First-principles data

| Crystal | System | Theory | Remark | Result |
|---|---|---|---|---|
| α-cristobalite SiO2(101) slab terminated with NH2 at 4.9 groups/nm² | reaction N-H* + Hf(MeCp)2Me(OMe) → N-Hf(MeCp)2Me* + MeOH (Hf(MeCp)2Me(OMe) = methoxo(methyl)bis(methylcyclopentadienyl)hafnium), lateral cell area 1.63 nm², under 10 Pa of gas | transition-state theory on r2SCAN+rVV10 | this method missed its lab check on sticking probabilities; the slab has a lower form; the surface is metastable, as it has a lower form | lg(r_net / s⁻¹) per site, competing pathways excluded, T = 150 °C -8.3; lg(r_net / s⁻¹) per site, competing pathways excluded, T = 250 °C -7.5; lg(r_net / s⁻¹) per site, competing pathways excluded, T = 350 °C -7.1; lg(r_net / s⁻¹) per site, competing pathways excluded, T = 450 °C -6.7 |
| Mo (110), bare | reaction MoO2Cl2 → MoOCl2* + O* at a full inhibitor layer of 1-octanethiol (bound by OctSH → C8H17S* + ½ H2; 5.9 per nm²), less one molecule per cell,, lateral cell area 1.54 nm², under 10 Pa of gas | transition-state theory on rev-vdW-DF2//r2SCAN+rVV10 | not checked against measurements; from a constrained structure, not a true saddle; its electronic state is in doubt; the inhibitors move aside, over an unknown barrier; the reference layer relaxed to a lower form; the top may be a constrained point on the way into the layer; with estimated vibrations | lg(r_net / s⁻¹) per site, competing pathways excluded, T = 250 °C -2.6; lg(r_net / s⁻¹) per site, competing pathways excluded, T = 400 °C -2.2; lg(r_net / s⁻¹) per site, competing pathways excluded, T = 550 °C -1.8 |
| pristine TiN(100) | reaction Hf(MeCp)2Me2 → C14H19Hf* + H* (by C-H scission, on the surface's metal atoms; Hf(MeCp)2Me2 = dimethylbis(methylcyclopentadienyl)hafnium), lateral cell area 1.78 nm², under 10 Pa of gas | transition-state theory on r2SCAN+rVV10 | this method missed its lab check on sticking probabilities; assumes that the H is carried off; other bonds change too | lg(r_net / s⁻¹) per site, competing pathways excluded, T = 150 °C -3.6; lg(r_net / s⁻¹) per site, competing pathways excluded, T = 250 °C -3.3; lg(r_net / s⁻¹) per site, competing pathways excluded, T = 350 °C -3.0; lg(r_net / s⁻¹) per site, competing pathways excluded, T = 450 °C -2.8 |
| bare W(110) | reaction [C4H9S]* + LaCp3 → C5H5* + [C4H9S]La(C5H5)2 (LaCp3 = tris(cyclopentadienyl)lanthanum) at a full inhibitor layer of butanethiol (bound by BuSH → C4H9S* + ½ H2; 6.1 per nm²), less one molecule per cell,, 1.48 nm² cell, gas at 10 Pa | transition-state theory on rev-vdW-DF2//r2SCAN+rVV10 | not checked against measurements; from a constrained structure, not a true saddle; the final products' energy is unknown; the reference layer relaxed to a lower form; with estimated vibrations | lg(r_net / s⁻¹) per site, competing pathways excluded, T = 150 °C -50.8; lg(r_net / s⁻¹) per site, competing pathways excluded, T = 250 °C -41.6; lg(r_net / s⁻¹) per site, competing pathways excluded, T = 350 °C -35.3 |
| bare Cu(111) | reaction SiH3(NSi2H6) → SiH3* + NSi2H6* at a full inhibitor layer of butanethiol (bound by BuSH → C4H9S* + ½ H2; 6.1 per nm²), 1.48 nm² cell, gas at 10 Pa | transition-state theory on rev-vdW-DF2//r2SCAN+rVV10 | not checked against measurements; an inhibitor lifts off the surface, over an unknown barrier; from a constrained structure, not a true saddle; includes a rearrangement of the surface; the final products' energy is unknown; the inhibitors move aside, over an unknown barrier; with estimated vibrations | lg(r_net / s⁻¹) per site, competing pathways excluded, T = 150 °C -41.3; lg(r_net / s⁻¹) per site, competing pathways excluded, T = 250 °C -33.8; lg(r_net / s⁻¹) per site, competing pathways excluded, T = 350 °C -28.7 |
| Ru (0001), bare | reaction Ir(MeCp)(chd) → Ir(MeCp)* + chd* (Ir(MeCp)(chd) = (1,3-cyclohexadiene)(methylcyclopentadienyl)iridium), lateral cell area 1.01 nm², under 10 Pa of gas | transition-state theory on optB88-vdW//r2SCAN+rVV10 | r2SCAN+rVV10 missed its lab check on sticking probabilities; crowded by its periodic images; the adsorbed molecule has a nearly broken bond; the saddle covers only part of the step; with estimated vibrations | lg(r_net / s⁻¹) per site, competing pathways excluded, T = 150 °C 0.4; lg(r_net / s⁻¹) per site, competing pathways excluded, T = 250 °C 3.0; lg(r_net / s⁻¹) per site, competing pathways excluded, T = 350 °C 4.0; lg(r_net / s⁻¹) per site, competing pathways excluded, T = 450 °C 4.0 |
| Co (0001), bare | reaction RuCp2 → C10H9Ru* + H* (by C-H scission; RuCp2 = bis(cyclopentadienyl)ruthenium), lateral cell area 0.84 nm², under 10 Pa of gas | transition-state theory on r2SCAN+rVV10 | this method missed its lab check on sticking probabilities; a higher saddle may lie on the way; assumes that the H is carried off; crowded by its periodic images; the adsorbed molecule has a nearly broken bond; with estimated vibrations | lg(r_net / s⁻¹) per site, competing pathways excluded, T = 150 °C 2.0; lg(r_net / s⁻¹) per site, competing pathways excluded, T = 250 °C 3.7; lg(r_net / s⁻¹) per site, competing pathways excluded, T = 350 °C 4.1; lg(r_net / s⁻¹) per site, competing pathways excluded, T = 450 °C 4.0 |
| a-HfO2 with an OH site density of 6.7 sites/nm² | reaction HfCl4 → HfCl3* + Cl* at a full inhibitor layer of HCOOH (bound by HCOOH + OH* → CHO2* + H2O; 6.7 per nm²), lateral cell area 1.19 nm², under 10 Pa of gas | transition-state theory on HSE06-D3(BJ)//r2SCAN+rVV10 | not checked against measurements; from a constrained structure, not a true saddle; one patch of a glass that a learned potential made; other bonds change too; the product can fall back, so it assumes a further step that takes 1 s; with estimated vibrations | lg(r_net / s⁻¹) per site, competing pathways excluded, T = 150 °C -14.9; lg(r_net / s⁻¹) per site, competing pathways excluded, T = 250 °C -14.4; lg(r_net / s⁻¹) per site, competing pathways excluded, T = 350 °C -14.2 |
| OH/H-terminated Si(100)-(2×1) (one of each per dimer, all OH on the same side of the dimer row) | reaction O-H* + HfCp(NMe2)3 → O-Hf(NMe2)3* + CpH (HfCp(NMe2)3 = (cyclopentadienyl)tris(dimethylamido)hafnium), lateral cell area 1.18 nm², under 10 Pa of gas | transition-state theory on r2SCAN+rVV10 | this method missed its lab check on sticking probabilities; a higher saddle may lie on the way; a lower path may exist; with estimated vibrations | lg(r_net / s⁻¹) per site, competing pathways excluded, T = 150 °C -3.7; lg(r_net / s⁻¹) per site, competing pathways excluded, T = 250 °C -3.6; lg(r_net / s⁻¹) per site, competing pathways excluded, T = 350 °C -3.5; lg(r_net / s⁻¹) per site, competing pathways excluded, T = 450 °C -3.4 |
| a-Al2O3 with an OH site density of 7.2 sites/nm² | reaction [C6H5O3P]H* + MoCl5 → [C6H5O3P]MoCl4* + HCl at a full inhibitor layer of phenylphosphonic acid (bound by PhPO3H2 + OH* → PC6H6O3* + H2O; 3.6 per nm²), lateral cell area 1.11 nm², under 10 Pa of gas | transition-state theory on HSE06-D3(BJ)//r2SCAN+rVV10 | not checked against measurements; a chelated product may be lower; one patch of a glass that a learned potential made; the slab has a lower form; with estimated vibrations | lg(r_net / s⁻¹) per site, competing pathways excluded, T = 250 °C -13.5; lg(r_net / s⁻¹) per site, competing pathways excluded, T = 400 °C -11.0; lg(r_net / s⁻¹) per site, competing pathways excluded, T = 550 °C -9.4 |
| a-Ta2O5 with an OH site density of 4.7 sites/nm² | reaction O-H* + SiMe3(NMe2) → O-SiMe3* + HNMe2 (SiMe3(NMe2) = (dimethylamino)trimethylsilane), lateral cell area 1.27 nm², under 10 Pa of gas | transition-state theory on r2SCAN+rVV10 | this method missed its lab check on sticking probabilities; a lower path may exist; one patch of a glass that a learned potential made; the slab has a lower form | lg(r_net / s⁻¹) per site, competing pathways excluded, T = 150 °C 4.0; lg(r_net / s⁻¹) per site, competing pathways excluded, T = 250 °C 2.8; lg(r_net / s⁻¹) per site, competing pathways excluded, T = 350 °C 1.9; lg(r_net / s⁻¹) per site, competing pathways excluded, T = 450 °C 1.2 |
| amorphous MoO3 surface bearing 4.1 OH groups per square nanometer, a model of the native oxide on Mo metal | reaction O-H* + Ru(tmm)(CO)3 → O-Ru(CO)3(tmm·H)* (Ru(tmm)(CO)3 = tricarbonyl(trimethylenemethane)ruthenium) at a full inhibitor layer of butylphosphonic acid (bound by BuPO3H2 + OH* → PC4H10O3* + H2O; 3.4 per nm²), less one molecule per cell,, lateral cell area 1.46 nm², under 10 Pa of gas | transition-state theory on optB88-vdW//r2SCAN+rVV10 | not checked against measurements; a structure isn't fully relaxed; from a constrained structure, not a true saddle; one patch of a glass that a learned potential made; the product can fall back, so it assumes a further step that takes 1 s; the reference layer relaxed to a lower form; with estimated vibrations | lg(r_net / s⁻¹) per site, competing pathways excluded, T = 150 °C -22.2; lg(r_net / s⁻¹) per site, competing pathways excluded, T = 250 °C -20.5; lg(r_net / s⁻¹) per site, competing pathways excluded, T = 350 °C -19.3 |